- H-occupied O vacancy in amorphous In-Ga oxide with In:Ga = 1:2, charge state -1, H bonded to Ga (1.53 Å), closest O 2.24 Å away from H: DFT (r2SCAN) (remark: a learned potential made the glass; this method's wavenumbers just missed their lab check) highest harmonic wavenumber of H 2046 1/cm, Bader charge of H -0.41 e
- an O vacancy holding one H in amorphous Ga-Zn oxide (Ga:Zn = 5:1), charge +1, with H bonded to Ga at 1.55 Å, Ga at 2.13 Å, and 2.48 Å from the nearest O: DFT (r2SCAN) (remark: a learned potential made the glass; this method's wavenumbers just missed their lab check) highest harmonic wavenumber of H 1949 1/cm, Bader charge of H -0.39 e